Crystal  Space group  Theory  Result
Mn₃O₂F₄  P2₁/c  HSE06  calculated minimum direct band gap 0.70 eV
SrSnS3  R-3  HSE06  calculated minimum direct band gap 2.79 eV; calculated fundamental gap including spin–orbit effects 2.58 eV; calculated E_g^dir (with SOC) 2.76 eV
RuPS  P2₁/c  GW (G₀W₀@r2SCAN)  calculated minimum direct band gap 1.44 eV; VBM quasiparticle weight Z 0.76; QP renormalization factor Z_CBM 0.75; calculated fundamental gap including spin–orbit effects 1.03 eV; calculated E_g^dir (with SOC) 1.43 eV
Mg₃AlSb₃  Pnma  HSE06  calculated minimum direct band gap 0.33 eV; calculated fundamental gap including spin–orbit effects 0.19 eV; calculated E_g^dir (with SOC) 0.30 eV
HgCdPCl₂  C2/m  HSE06  calculated minimum direct band gap 3.45 eV; calculated fundamental gap including spin–orbit effects 2.95 eV; calculated E_g^dir (with SOC) 3.44 eV
Lu4Zr3O12  P-1  HSE06  calculated minimum direct band gap 5.96 eV; calculated fundamental gap including spin–orbit effects 5.83 eV; calculated E_g^dir (with SOC) 5.94 eV
Na₂ThP₂  P-3m1  r2SCAN  calculated minimum direct band gap 1.95 eV; calculated fundamental gap including spin–orbit effects 1.72 eV
Cs₅PaS₅  C2  HSE06  calculated minimum direct band gap 3.18 eV; calculated fundamental gap including spin–orbit effects 2.93 eV; calculated E_g^dir (with SOC) 2.94 eV
Sc₆PuO₁₂  R-3  HSE06  calculated minimum direct band gap 2.80 eV
Ba₂LaInO₅  Cmc2₁  HSE06  calculated minimum direct band gap 4.03 eV; calculated fundamental gap including spin–orbit effects 3.82 eV
K₂Ca₂(CO₃)₃  R3  HSE06  calculated minimum direct band gap 6.72 eV; calculated fundamental gap including spin–orbit effects 6.72 eV
Ba3Ga3TaSi2O14  P321  HSE06  calculated minimum direct band gap 5.74 eV; calculated fundamental gap including spin–orbit effects 5.62 eV; calculated E_g^dir (with SOC) 5.74 eV